{"compound": "NbP (niobium phosphide)", "space_group": "P6̄m2", "method": "DFT (r2SCAN)", "remark": "doubtful: it includes the strain energy of another functional's geometry", "total energy with respect to the I41md structure [meV atom⁻¹]": 6.84}